Simulation summary

CuAu4Pd3(0 1 0) surface (space group No. 12), 4.0 Å thick; r2SCAN; E_vac − EF: 5.32 eV
Ga2AgRhLa(1 0 0) surface (space group No. 129), 4.3 Å thick; r2SCAN+D3(BJ)-ATM+SOC; E_vac − EF: 3.78 eV
RhCaN(1 1 0) surface (space group No. 123), 5.0 Å thick; r2SCAN+SOC; E_vac − EF: 3.46 eV
BiCu, Sb on the Bi site (SbBi) (11-fold site) in a sheet, 1 of 16 replaced; PBEsol; E_vac − EF: 3.79 eV
Zn5Sc4Ca(1 1 0) surface (space group No. 123), 4.7 Å thick; HSE06; E_vac − EF: 3.51 eV
Ni2Pt, film, in (010) orientation,, thickness t ≈ 11 Å; LDA; E_vac − EF: 5.51 eV
Al2PtBa2(11-20) surface (space group No. 166), 6.4 Å thick; r2SCAN; E_vac − EF: 2.55 eV
Fe2CaSi2(1 0 1) surface (space group No. 139), 7.2 Å thick; r2SCAN; E_vac − EF: 4.43 eV
Ga2V6C, film, in (101) orientation,, slab thickness of about 9 Å, indexed in the ordered cell, V atoms nearest the surface replaced with Ta; PBEsol; E_vac − EF: 4.06 eV
InNb4C2Se(11-20) surface (space group No. 187), 8.1 Å thick; HSE06; E_vac − EF: 3.86 eV
CaAuIn (space group Pnma), (100) surface, 7.3 Å film; HSE06; E_vac − EF: 2.80 eV
HgCd5O6(0 1 0) surface (space group No. 12), 15.0 Å thick; HSE06; E_vac − EF: 5.09 eV
Ni4Fe, film, in (100) orientation,, approx. thickness: 7 Å, orientation: {211} (parent cubic basis); PBEsol; E_vac − EF: 4.91 eV
Pd3CuIn2 (space group P4/mmm), (110) surface, 6.9 Å film; PBEsol; E_vac − EF: 4.70 eV
In2NiCa, film, in (001) orientation,, roughly 8 Å in thickness, outermost In sites occupied by Al; vdW-DF3-opt2; E_vac − EF: 4.11 eV
Y3Sc2 (space group C2/c), (001) surface, 8.3 Å film; LDA; E_vac − EF: 3.27 eV